| crystal | system | theory | remark | equilibrium charge state at any Fermi energy within the band gap of bixbyite-phase In₂O₃ [e] |
|---|---|---|---|---|
| near-interfacial Ti-on-In defect (H added) in Al₂O₃ (amorphous) on In₂O₃(001) (bixbyite) | 3.7 Å into the bixbyite In2O3 from interface 1 | r²SCAN | one site in one model; shallow levels aren't counted | 2 |